DFT results

Calculations on RuMo2Ti [F-43m, no. 216] (under 9 GPa) with DFT (r2SCAN) yield a Fermi-surface average of vF of 3.459 10⁵ m/s.

With RS-DDH, we obtain for ZnMg5O6 [P4/mmm, no. 123] a calculated Eg^dir of 6.588 eV.

With DFT-PBEsol, we obtain for RhMo2Nb2Ta [I4mm, no. 107] a lowest ω_opt(Γ) (< 0 if imaginary) of 72.97 cm⁻¹.

With BEEF-vdW, we obtain for CoRu3Sn8 [P422] an average DOS within approximately ±0.4 eV of the Fermi level of 0.726 states/eV per atom.